DFT results

an O vacancy near the interface of amorphous La2O3 on amorphous SiO2 (1.2 Å into the amorphous SiO2 from interface 1, total charge +1, reaction: Si-H-Si → Si-Si + H on a nearby anion) was studied in HISS (remark: one path at one site in one model; not checked against measurements), where its forward reaction barrier equals 2.20 eV.
Within DD-PBE0 on HSE06 geometries, Te on Si's site next to interstitial O in diamond cubic Si (Fd-3m) (charge +1, spin 1/2, about Cs symmetry, nucleus: Si with 3 Si at 2.33 to 2.34 Å and 1 Te at 2.58 Å, 4.44 Å from the atom with the most spin) (remark: probably depends on the cell's size; the isotropic part lacks core polarization) is found to have an isotropic hyperfine interaction with the ²⁹Si nucleus of -6.59 MHz and a b(²⁹Si) (A∥ = a + 2b) of -6.67 MHz.